crystal & space group & theory & E$_{form}$ [eV atom⁻¹] \\
\hline
Cu$_{4}$Ge$_{4}$Hf$_{2}$Zr & #71 & r2SCAN & -0.45 \\
Hf3PtN & Cmcm & r2SCAN & -1.37 \\
GdCrON & Pca21 & r2SCAN & -1.77 \\
Br$_{8}$NaNp$_{2}$ & #2 & r2SCAN+rVV10 & -1.73 \\
(C12H14N2)Br2 & P-1 & r2SCAN+rVV10 & -0.09 \\
Co$_{13}$La$_{6}$Sb & #140 & r2SCAN & -0.18 \\
Cs$_{3}$CuRb$_{2}$Sb$_{2}$ & #166 & r2SCAN+rVV10 & -0.48 \\
BiK$_{4}$La$_{3}$O$_{8}$ & #166 & r2SCAN & -2.50 \\
MnRh$_{9}$Sc$_{2}$ & #123 & r2SCAN & -0.50 \\
CoPd$_{2}$Y$_{6}$ & #14 & r2SCAN & -0.40 \\
Tl2PbZnBr6 & P1 & r2SCAN+rVV10 & -0.96 \\
FeRu$_{4}$Sc$_{3}$ & #123 & r2SCAN & -0.38 \\